{"compound": "intermetallic MgAl", "space_group": "Pm-3m, cubic", "method": "MACE-MPA-0 (machine-learned potential)", "energy relative to the CuPt type structure [meV/atom]": 29.81}
{"compound": "CsCl-type ScMg", "system": "Pmma before structural optimization", "method": "PET-OMat-S (machine-learned potential)", "energy relative to the CuPt type structure [meV/atom]": -56.48}